Bi4S3Se3 (space group C2/m) was studied in PBE+D3(BJ) (remark: doubtful: the gap is so narrow that the bands may be inverted), where its electron effective mass equals 0.15 electron masses.

Within PBE+U, orthorhombic Ge1 O4 Ti1 (space group #65) is found to have an electron effective mass of 0.53 electron masses.

Within DFT (PBE), monoclinic Al3 Ga1 O12 Zn6 (space group #6) is found to have an electron effective mass of 0.24 electron masses.

Within DFT (PBEsol), monoclinic cadmium metatantalate (CdTa2O6) (space group #12) is found to have an electron effective mass of 0.88 electron masses.

Within DFT (PBE), monoclinic Cd1 Mg2 O6 Zn3 (space group #8) is found to have an electron effective mass of 0.20 electron masses.

A 2D slab of 2H-tin disulfide (space group #164) (1 layer) was studied in PBEsol+D3(BJ), where its electron effective mass equals 0.36 electron masses.

Within DFT (PBEsol), trigonal Cs1 F6 Rb1 Zr1 (space group #156) is found to have an electron effective mass of 2.99 electron masses.

A 2D slab of β-CdH2O2 (4 layers) was studied in optB88-vdW, where its electron effective mass equals 0.28 electron masses.

Within DFT (PBEsol), trigonal Al1 As1 Ga2 P2 (space group #156) is found to have an electron effective mass of 0.36 electron masses.

orthorhombic boron nitride (BN) (space group #42) was studied in rev-vdW-DF2, where its electron effective mass equals 0.47 electron masses.

rhombohedral Cd1 Ge2 Mg1 O6 (space group #146) was studied in RPBE, where its electron effective mass equals 0.24 electron masses.

Within DFT (PBEsol), monoclinic Al2 As1 Ga3 Sb4 (space group #8) is found to have an electron effective mass of 0.04 electron masses.

3R-tungsten disulfide (space group #160) was studied in SCAN, where its electron effective mass equals 0.56 electron masses.

monoclinic Al3 As3 Ga1 Sb1 (space group #8) was studied in PBE+D3(BJ), where its electron effective mass equals 0.28 electron masses.

Within DFT-LDA, tetragonal As3 K4 Mg4 Sb1 (space group #107) is found to have an electron effective mass of 0.14 electron masses.

tetragonal ordered Sn0.5Ge0.5S2 (space group #88) was studied in PBE+D3(BJ), where its electron effective mass equals 0.20 electron masses.

monoclinic ordered Cd0.75Hg0.25S (space group #8) was studied in r2SCAN+D4, where its electron effective mass equals 0.12 electron masses.

Within DFT (PBEsol), monoclinic Al1 As3 Ga3 In1 P2 (space group #8) is found to have an electron effective mass of 0.06 electron masses.

trigonal Br1 I2 P3 Zn6 (space group #157) was studied in r2SCAN meta-GGA, where its electron effective mass equals 0.24 electron masses.

Within WC, CaBe2CS (space group P3m1) (remark: doubtful) is found to have an electron effective mass of 0.61 electron masses.

orthorhombic Pt3 Rb2 S4 (space group #69) was studied in DFT (PBEsol) (remark: doubtful), where its electron effective mass equals 0.86 electron masses.

orthorhombic Ag2 Bi2 Cl4 S1 Te1 (space group #38) was studied in DFT-LDA, where its electron effective mass equals 0.32 electron masses.

monoclinic Cd4 Mg2 S1 Te5 (space group #8) was studied in r2SCAN meta-GGA, where its electron effective mass equals 0.15 electron masses.

Within mBJ, orthorhombic Na4 O8 S1 Se1 (space group #22) is found to have an electron effective mass of 1.50 electron masses.

Within DFT (PBE), hexagonal titanium dioxide (TiO2) (space group #180) is found to have an electron effective mass of 1.19 electron masses. Experimentally, TiO2 (anatase, I41/amd) has an electron mass of 1 m_e (smallest effective mass, slightly oxygen-deficient).

monoclinic Cd1 S1 Se2 Te1 Zn3 (space group #8) was studied in PBE+D3, where its electron effective mass equals 0.10 electron masses.

Within r2SCAN+rVV10, tetragonal Cd5 S2 Se2 Te1 (space group #119) is found to have an electron effective mass of 0.10 electron masses.

MgCdZn2O4 (space group Cm) was studied in PBE+D3+U, where its electron effective mass equals 0.20 electron masses.

A sheet of Sn4S3Se5 (space group Pm) (1 layer) was studied in rev-vdW-DF2 (remark: doubtful), where its electron effective mass equals 0.35 electron masses.

Within LAK, orthorhombic ordered Sc0.8Al0.2N (space group #71) (remark: doubtful) is found to have an electron effective mass of 0.32 electron masses.

Within LDA (VWN), ScInGaAlO6 (space group R3) is found to have an electron effective mass of 0.35 electron masses.

orthorhombic F6 Li1 Mg2 Na1 (space group #38) was studied in DFT (PBEsol), where its electron effective mass equals 0.57 electron masses.